Calculated properties

Task: estimate the optB88-vdW//rev-vdW-DF2 result for scission of surface-bound B2 to 2 surface-bound B atoms on the Al/Sc termination of Al3Sc(111) (remark: not checked against measurements; the surface itself rearranges; an adsorbed atom has sunk below the surface).
Answer: reaction energy at infinite separation of the adsorbed species 0.88 eV

Task: estimate the TASK on r²SCAN+rVV10 geometries result for a short-circuited Ru(0001)/Hf0.5Zr0.5O2(111)/Ru(0001) capacitor with a polar Pca2_1 film (8 cation planes thick, ordered alloy, hcp Ru strained to fit the film, abrupt single-domain model, polarization counted from cubic fluorite) (remark: the same calculation in r2SCAN+rVV10 missed its lab check; includes any change in the interface's bonding).
Answer: Φn(P away from electrode) − Φn(P toward electrode) -0.24 eV

Task: estimate the DD-PBE0 on HSE06 geometries result for a Ga-on-N antisite (GaN) in wurtzite GaN in P6_3mc, No. 186 (charge -1, spin 1/2, about Cs symmetry, nucleus: Ga with 4 N at 1.91 to 1.95 Å, 4.94 Å from the atom with the most spin, mean of 2 alike) (remark: the isotropic part lacks core polarization).
Answer: isotropic hf interaction constant a of ⁶⁹Ga 34.3 MHz and b(⁶⁹Ga) (axial hf term, A∥ = a + 2b) 2.65 MHz

Task: estimate the LDA on r²SCAN geometries result for slip by 1/2[1-10] on the (111) plane in cubic InAs in F-43m, No. 216 (in the shuffle set, under 2% compressive biaxial strain in the plane) (remark: not checked against measurements).
Answer: unstable stacking fault energy γ_usf with relaxation only normal to the slip plane 717 mJ/m²

Q: What does HSE06 on r²SCAN+rVV10 geometries give for Pca2₁ HfO2 with 3.12% Sr on cation sites, compensated by vacancies on 1.56% of O sites (stress-free, one quasi-random Hf31SrO63 cell, uniform polarization reversal with the polar and spacer layers swapping roles) (remark: not checked against measurements; may be too low, as this method's own top may lie elsewhere; another path to the same state is lower)?
A: The ferroelectric switching barrier is 56.6 meV per formula unit.

Task: estimate the r²SCAN result for the O–Ti complex (O_i–Ti_Hf) in monoclinic HfO2 (charge 0, on the O site with 3 Hf at 2.04 to 2.14 Å, atom: Ti with 7 O at 1.89 to 2.38 Å, part of the defect).
Answer: ground-state Bader charge of Ti 2.31 e

Task: estimate the LDA result for wurtzite-structure GaN containing 16.7 at.% magnesium and 16.7 at.% titanium relative to total cations ((0001) film at 0% biaxial strain, one quasi-random Ga32Mg8Ti8N48 cell, single domain) (remark: not checked against measurements).
Answer: second-order elastic constant C11 303 GPa, second-order elastic constant C12 137 GPa, second-order elastic constant C13 115 GPa, second-order elastic constant C33 290 GPa and second-order elastic constant C44 78 GPa

Task: estimate the RPBE-D3//r²SCAN+rVV10 result for the TaF5/α-Al2O3(0001) adsorption system, fluorinated surface with 15.3 bridging fluorine atoms/nm² (coverage 0.73 per nm², intact) (remark: not checked against measurements; counts from the monomer, though the vapour can be largely dimers).
Answer: adsorption energy (negative if bound) -0.20 eV

Task: estimate the transition-state theory on PBE0-D3(BJ) on r²SCAN+rVV10 geometries result for one Cl2 molecule in glassy SiO2 (remark: not checked against measurements; a learned potential made the glass; uncertain by an order of magnitude or more; a real film may be far more permeable).
Answer: log10 P (P in mol m⁻¹ s⁻¹ Pa⁻¹, dilute gas, 200 °C, median of 5 cells) -30.6, log10 P (P in mol m⁻¹ s⁻¹ Pa⁻¹, dilute gas, 400 °C, median of 5 cells) -26.3 and log10 P (P in mol m⁻¹ s⁻¹ Pa⁻¹, dilute gas, 900 °C, median of 5 cells) -21.9

Q: What does optB88-vdW//rev-vdW-DF2 give for the reaction Mo((CH3)3CNH2)((CH3)3CN)N* → Mo((CH3)3CN)N* + (CH3)3CNH2* on Mo/N-terminated β-Mo2N(001) (remark: this method puts whole depositions too far uphill; the program warned about an electronic state)?
A: The reaction energy at infinite separation of the adsorbed species is 0.03 eV.

Task: estimate the r²SCAN+rVV10 result for a single Mo adatom on Cu(100) with Ga in a quarter of its top layer (remark: the added element's arrangement is assumed).
Answer: distance to the closest Cu atom at the transition state for the easiest surface hop 2.48 Å, height above the topmost atom of the clean surface at the saddle point of the lowest-barrier hop 1.99 Å, Bader charge at the transition state of the lowest-barrier hop 0.33 e and magnitude of the adatom's Hirshfeld spin moment at the transition state of the lowest-barrier hop 4.28 μ_B

Task: estimate the HSE06 on r²SCAN geometries result for an O atom (bonded to 1 In, 1 Ga and 2 Zn; 3.74 Å from the defect) at interstitial H (charge +1; as a hydroxyl; nearest metals Ga at 2.7 Å, In at 2.8 Å, In at 2.8 Å, In at 2.8 Å and Zn at 2.9 Å) in a-InGaZnO (In:Ga:Zn = 3:1:2) (remark: such values missed their lab check; a learned potential made the glass; includes a lasting rearrangement of the glass).
Answer: ¹⁷O quadrupole coupling constant (C_Q) 3.32 MHz